Relaxed structures from a DFT study of these cases:
- bulk wurtzite AlN; stress-free
- bulk rock-salt TiC; stress-free
- a shorted capacitor of wurtzite AlN (0001) between TiC(110) electrodes; 8 cation planes thick, rock-salt TiC strained to fit the film, single domain

They can include metastable forms, forms that only their symmetry keeps from distorting, and reference structures, such as a clean host or a free molecule. Many lattices were held, and may come from another functional. Learned potentials proposed many of the starting structures, and made any amorphous part.

A periodic stack of film and electrode (80 Al, 36 C, 80 N and 36 Ti atoms), relaxed in r2SCAN+rVV10 with its third lattice vector free:
232
Lattice="0 5.3705 0 -15.5034 0 0 -6.1899 -1.3637 29.3992" pbc="T T T"
Al -12.332 0.131 0.094
Al -7.729 2.686 0.149
Al -6.135 5.287 0.129
N -3.072 -0.054 1.846
N -15.486 0.016 1.774
N -9.296 -0.013 1.815
N -4.648 2.643 1.815
N -1.56 2.673 1.848
N -12.396 0.073 1.947
N -13.964 2.694 1.858
N -10.846 2.697 1.871
N -6.175 -0.039 1.976
N -7.726 2.657 1.994
Al -1.529 0.869 2.42
Al -3.112 3.541 2.448
Al -15.5 3.601 2.408
Al -12.398 3.602 2.411
Al -7.765 0.848 2.492
Al -13.969 0.923 2.461
Al -10.806 0.92 2.461
Al -4.614 0.871 2.463
Al -6.166 3.533 2.514
Al -9.307 3.591 2.453
N -1.538 0.884 4.322
N -15.504 3.586 4.318
N -12.399 3.583 4.334
N -3.094 3.561 4.341
N -13.961 0.899 4.354
N -10.828 0.897 4.366
N -7.743 0.869 4.385
N -4.622 0.882 4.357
N -9.294 3.58 4.364
N -6.172 3.554 4.396
Al -15.498 -0.005 4.93
Al -12.394 0.003 4.914
Al -6.181 -0.015 4.941
Al -3.079 -0.018 4.931
Al -13.947 2.694 4.916
Al -10.849 2.69 4.93
Al -7.748 2.671 4.939
Al -1.535 2.674 4.917
Al -9.296 -0.012 4.959
Al -4.627 2.663 4.961
N -15.497 -0.008 6.825
N -12.395 -0.001 6.826
N -6.182 -0.008 6.843
N -3.084 -0.014 6.829
N -13.946 2.685 6.822
N -10.845 2.684 6.836
N -7.742 2.678 6.847
N -4.63 2.671 6.848
N -1.537 2.675 6.819
N -9.292 -0.007 6.853
Al -17.042 0.887 7.414
Al -13.946 0.893 7.403
Al -10.844 0.893 7.412
Al -7.737 0.886 7.42
Al -4.632 0.883 7.426
Al -15.494 3.574 7.409
Al -12.395 3.578 7.409
Al -9.295 3.574 7.425
Al -6.184 3.569 7.418
Al -3.083 3.57 7.421
N -17.044 0.888 9.307
N -13.949 0.89 9.31
N -10.841 0.892 9.315
N -7.738 0.885 9.322
N -4.633 0.889 9.322
N -15.496 3.575 9.305
N -12.395 3.574 9.315
N -9.293 3.578 9.329
N -6.18 3.571 9.316
N -3.088 3.574 9.316
Al -15.5 -0.009 9.898
Al -12.393 -0.002 9.881
Al -9.292 0 9.904
Al -6.183 -0.01 9.894
Al -3.086 -0.008 9.903
Al -17.043 2.676 9.891
Al -13.95 2.681 9.891
Al -10.844 2.678 9.897
Al -7.732 2.68 9.885
Al -4.633 2.677 9.913
N -15.508 -0.016 11.803
N -12.39 -0.002 11.777
N -9.291 0.006 11.824
N -6.182 -0.01 11.787
N -3.086 -0.011 11.794
N -17.045 2.671 11.776
N -13.953 2.68 11.794
N -10.843 2.673 11.807
N -7.731 2.685 11.773
N -4.631 2.676 11.825
Al -13.949 0.879 12.35
Al -17.058 0.9 12.394
Al -10.86 0.885 12.394
Al -7.712 0.908 12.362
Al -4.632 0.871 12.391
Al -15.519 3.557 12.391
Al -12.4 3.584 12.351
Al -9.275 3.566 12.356
Al -6.193 3.577 12.383
Al -3.063 3.576 12.395
N -13.95 0.866 14.232
N -12.396 3.59 14.242
N -9.268 3.569 14.249
N -17.07 0.909 14.286
N -10.87 0.881 14.349
N -7.691 0.928 14.254
N -4.637 0.86 14.289
N -15.527 3.54 14.295
N -6.205 3.578 14.282
N -3.044 3.581 14.285
Al -15.524 -0.007 14.799
Al -9.221 0.004 14.753
Al -13.939 2.658 14.79
Al -10.841 2.728 14.806
Al -4.609 2.688 14.781
Al -18.578 -0.018 14.918
Al -12.465 -0.031 14.897
Al -6.19 -0.018 14.888
Al -7.737 2.69 14.922
Al -17.072 2.649 15.012
N -15.497 -0.017 16.635
N -9.171 0.075 16.596
N -13.88 2.663 16.635
N -4.566 2.685 16.604
N -10.802 2.72 16.702
N -6.192 -0.05 16.835
N -18.596 0.005 16.824
N -12.434 -0.015 16.917
Al -10.769 0.875 16.925
N -7.761 2.735 16.889
N -17.027 2.62 17.024
Al -4.654 0.943 17.178
Al -15.383 3.6 17.19
Al -6.052 3.462 17.337
Al -9.368 3.775 17.341
Al -14.105 0.992 17.408
Al -12.368 3.447 17.445
Al -7.718 0.909 17.505
Al -16.939 0.677 17.611
Al -18.671 3.642 17.72
C -4.751 3.06 19.235
C -9.799 -0.827 19.268
C -17.615 -0.645 19.312
C -14.995 1.085 19.253
C -12.46 2.924 19.368
C -7.334 1.133 19.453
Ti -16.37 2.921 19.503
Ti -13.774 -0.698 19.592
Ti -5.988 -0.538 19.606
Ti -18.925 1.095 19.597
Ti -11.216 1.19 19.615
Ti -8.505 2.88 19.662
Ti -16.325 0.226 20.792
C -17.644 2.041 20.835
Ti -13.769 2.032 20.841
C -12.456 0.223 20.862
Ti -8.577 0.216 20.92
C -4.7 0.272 20.924
C -9.859 2.004 20.913
Ti -5.992 2.073 20.921
Ti -18.917 3.831 20.855
C -15.064 3.796 20.854
Ti -11.138 3.809 20.87
C -7.257 3.831 20.929
C -17.634 -0.656 22.404
Ti -13.744 -0.644 22.399
C -15.051 1.139 22.374
Ti -11.148 1.124 22.446
Ti -16.338 2.926 22.405
C -12.449 2.928 22.406
C -9.866 -0.672 22.456
Ti -5.997 -0.652 22.499
Ti -18.923 1.132 22.47
C -7.285 1.123 22.481
C -20.21 2.922 22.45
Ti -8.58 2.906 22.513
Ti -16.321 0.244 23.819
Ti -13.772 2.057 23.842
C -12.451 0.251 23.891
C -17.618 2.03 23.909
Ti -5.999 2.031 23.93
Ti -18.881 3.8 23.889
C -15.058 3.83 23.85
Ti -11.197 3.801 23.878
C -20.198 0.21 23.988
Ti -8.582 0.2 23.956
C -9.885 2.023 24.011
C -7.286 3.798 24.037
Ti -13.792 -0.604 25.247
Ti -5.852 -0.69 25.395
Ti -18.813 1.095 25.449
Ti -11.313 1.101 25.415
C -15.033 1.21 25.446
Ti -16.315 2.929 25.381
Ti -8.694 2.89 25.411
C -17.591 -0.682 25.539
C -12.466 2.911 25.485
C -9.906 -0.626 25.577
C -7.32 1.065 25.609
C -20.17 2.896 25.589
N -17.518 1.959 26.683
C -12.67 0.165 26.845
Ti -16.383 0.324 26.832
Ti -8.722 0.408 26.949
Ti -5.882 1.805 26.861
Ti -13.761 2.133 26.856
Ti -11.215 3.908 26.872
C -14.809 4.042 26.943
Ti -18.782 3.602 26.974
C -20.242 0.161 27.119
C -9.634 2.237 27.192
C -13.723 -0.537 27.546
C -20.06 -0.46 28.452
N -7.795 -0.47 28.687
N -17.022 -0.415 28.717
N -9.335 2.078 28.676
N -10.805 -0.621 28.799
N -15.4 2.058 28.816
N -12.454 2.237 28.795
N -6.216 2.194 28.774
N -13.831 -0.475 28.983
N -18.595 2.399 28.963
Al -6.201 -1.347 29.215
Al -15.494 3.911 29.171
Al -10.944 1.212 29.262
Al -17.059 1.393 29.335
Al -9.251 3.924 29.348
Al -7.71 1.267 29.387
Al -20.065 1.383 29.35
